When C12H19BO4 in P-1 is calculated with r2SCAN+rVV10, the nearest-neighbour H–O distance is 0.97 angstrom, the nearest-neighbour C–H distance is 1.08 angstrom, the nearest-neighbour C–O distance is 1.35 angstrom, the nearest-neighbour B–O distance is 1.36 angstrom and the smallest carbon–carbon separation d_min is 1.38 angstrom.

When GaNb5Si2 in I4/mcm, no. 140 is calculated with r2SCAN, the smallest silicon–silicon separation d_min is 2.42 angstrom, the nearest-neighbour Nb–Si distance is 2.61 angstrom and the nearest-neighbour Nb–Ga distance is 2.76 angstrom.

When Au3Pd6Zn in P21/m, no. 11 is calculated with r2SCAN, the nearest-neighbour Pd–Zn distance is 2.62 angstrom, the smallest palladium–palladium separation d_min is 2.71 angstrom and the nearest-neighbour Pd–Au distance is 2.77 angstrom.

When Ca4N5Tc in I4, no. 79 is calculated with r2SCAN, the nearest-neighbour Tc–N distance is 1.77 angstrom and the nearest-neighbour Ca–N distance is 2.32 angstrom.

We ran r2SCAN on BaPt3Cu2 in P6/mmm and found that its nearest-neighbour Pt–Cu distance is 2.60 angstrom and its nearest-neighbour Ba–Cu distance is 3.19 angstrom.

When AgAlBr4 in P-42c is calculated with r2SCAN+rVV10, the nearest-neighbour Al–Br distance is 2.32 angstrom and the nearest-neighbour Ag–Br distance is 2.67 angstrom.

When La3Sc3Se8Y in R-3m, no. 166 is calculated with r2SCAN+rVV10, the nearest-neighbour Sc–Se distance is 2.74 angstrom, the nearest-neighbour Y–Se distance is 2.88 angstrom and the nearest-neighbour La–Se distance is 3.01 angstrom.

We ran r2SCAN on Ni5GeP2 in Immm and found that its nearest-neighbour Ni–P distance is 2.18 angstrom and its nearest-neighbour Ni–Ge distance is 2.52 angstrom.